Simulation summary

Q: What does revPBE give for L21 Ru2VGe?
A: The energy of formation is -0.34 eV per atom.